{"formula": "amorphous SiO2 with 4.1 OH/nm²", "case": "band of the bend of OH bonded to Hf and Si (one mode per cell) at the reacting site before the step O-H* + O-HfBr3* → (O)2HfBr2* + HBr (earlier: HfBr4 binds at O-H and loses Br as HBr), 1.5 nm² cell", "xc": "DFT-PBEsol", "remark": "not checked against measurements; one small patch, and a learned potential made the glass; rough, from few k-points", "per-cell infrared absorption intensity summed over x and y in the surface plane [km/mol]": 88}
{"formula": "amorphous InGaZnO4 with 6.9 OH/nm²", "case": "band of the bend of OH bonded to two Zn (mixed with the Mo-O stretch of O bonded to Ga and Mo; one mode per cell) at the reacting site before the step O-H* + O-MoO2Cl* → (O)2MoO2* + HCl (earlier: MoO2Cl2 binds at O-H and loses Cl as HCl), 1.2 nm² cell", "xc": "rev-vdW-DF2", "remark": "not checked against measurements; one small patch, and a learned potential made the glass", "infrared intensity per cell for polarization perpendicular to the surface [km/mol]": 0.0}
{"formula": "otherwise H-covered Si(001)-2×1", "case": "band of the wag of GeH2 bonded to Ge and Si (mixed with the twist of GeH2 bonded to Ge and Si; bend of SiH bonded to three Si; one mode per cell) at the reacting site after the step Ge2H6(g) → Ge2H5* + H* (at the two atoms of one dimer (bare Si and bare Si)), 2.4 nm² cell", "xc": "DFT-PBEsol", "remark": "not checked against measurements; the product may have lower forms", "infrared intensity per cell for polarization perpendicular to the surface [km/mol]": 18}
{"formula": "β-Si3N4(0001) with 6.0 NH2/nm² and 6.0 NH/nm²", "case": "band of the antisymmetric N-H stretch of NH2 bonded to Hf (the higher in wavenumber of 2 such; one mode per cell) at the reacting site after the step N-HfCl2(NH2)* + NH3 → N-HfCl(NH2)2* + HCl (earlier: HfCl4 binds at N-H and loses Cl as HCl, then NH3 replaces the grafted group's Cl with NH2, releasing HCl), 1.5 nm² cell", "xc": "r²SCAN+rVV10", "remark": "not checked against measurements; the product may have lower forms", "infrared intensity per cell for polarization perpendicular to the surface [km/mol]": 0.7}
{"formula": "surface-hydroxylated α-Al2O3(0001) with bridge-bonded OH at an areal density of 15.3 nm⁻²", "case": "band of the O-H stretch of hydrogen-bonded OH bonded to two Al (the lower in wavenumber of 2 such; one mode per cell) at the reacting site after the step O-H* + Si(nPr)Cl3 → O-Si(nPr)Cl2* + HCl, 1.4 nm² cell", "xc": "r²SCAN+rVV10", "remark": "not checked against measurements; the product may have lower forms", "infrared intensity per cell for polarization perpendicular to the surface [km/mol]": 0.0}
{"formula": "pristine m-HfO2(-111) surface", "case": "band of the rock of CH3 bonded to Si (mixed with the antisymmetric Si-C stretch of CH3 bonded to Si; the 3rd highest in wavenumber of 3 such; 3 modes per cell) at the reacting site after the step SiMe3Cl → SiMe3* + Cl*, 1.3 nm² cell", "xc": "r²SCAN+rVV10", "remark": "not checked against measurements; the product may have lower forms", "infrared intensity per cell for polarization perpendicular to the surface [km/mol]": 0.9}
{"formula": "AlN(10-10) with all Al on-top sites singly occupied by OH and all N on-top sites by H", "case": "band of the symmetric C-H stretch of CH3 bonded to N (5 modes per cell) at the reacting site after the step O-H* + Hf(NMe2)4 → O-Hf(NMe2)3* + HNMe2, 0.9 nm² cell", "xc": "DFT-PBEsol", "remark": "not checked against measurements; the product may have lower forms; rough, from few k-points", "per-cell infrared absorption intensity summed over x and y in the surface plane [km/mol]": 1100}
{"formula": "bare (111)-oriented Ir", "case": "band of the umbrella of CH3 bonded to C (2 modes per cell) at the reacting site before the step ZnEt* → Zn* + Et* (earlier: ZnEt2 dissociates at its bond to Et), 1.0 nm² cell", "xc": "r²SCAN+rVV10", "remark": "not checked against measurements; noisy force constants", "infrared intensity per cell for polarization perpendicular to the surface [km/mol]": 2.7}